At the r²SCAN+rVV10 level, a surface O atom (bonded to H and Si, and to Zr of the adsorbate; level with the adsorbate-free surface's top heavy atom) beside reacted Zr(OiPr)4 (turned into C12H29O4Zr (with H from the slab, on O)) on α-cristobalite SiO2(101) slab with single (Q3) silanols at a coverage of 4.9 nm⁻² (coverage 0.61 per nm²) (remark: other products may be lower) shows a bond length O-H of 0.97 Å, a bond length O-Si of 1.65 Å and a bond length O-Zr (to the adsorbate) of 2.54 Å.